First-principles data

compound; space group; functional; result
orthorhombic CuRuO₄; Cmmm; r²SCAN+U; energy of formation -0.9 eV per atom
orthorhombic Rb₂NiSe₃; Cmcm; DFT (r2SCAN); energy of formation -0.9 eV per atom
hexagonal Zr₃Ti₂Mn₃; P6₃/mmc; DFT (r2SCAN); volume 18 Å³ per atom
LaCrCo8Si4; I4/mcm; DFT (r2SCAN); energy of formation -0.3 eV per atom
orthorhombic Mn₂W₂O₉; Pmmn; DFT (r2SCAN); "largest atomic moment 3.08 μB; magnetisation 0.00 T; lead of parallel spins over the best other order -16 meV per magnetic atom"
cubic Mn₈B; Fm-3m; DFT (r2SCAN); volume 13 Å³ per atom
monoclinic Ge₃Se₄; C2/m; r²SCAN+rVV10; energy of formation -0.1 eV per atom
monoclinic GaAl₂BN₄; P2₁; DFT (r2SCAN); volume 10 Å³ per atom